Formula	System	Functional	Remark	⁶⁷Zn C_Q [MHz]	Electric field gradient asymmetry parameter
a-InGaZnO$_4$	Zn atom (neighbours O at 1.89, 1.95 and 2.04 Å; H at 1.74 Å; nearest metal Ga at 3.02 Å; 1.74 Å from the defect) at an O vacancy holding one H (charge -1; as H on metal; the missing O was bonded to 1 In and 2 Zn; nearest metals Zn at 1.9 Å, In at 2.2 Å, Zn at 2.4 Å, Ga at 3.0 Å and Zn at 3.5 Å)	HSE06 on r2SCAN geometries	such values missed their lab check; a learned potential made the glass; metals trap two of the electrons, and in HSE06 such forms are almost never as stable as charge +1	23.5	0.33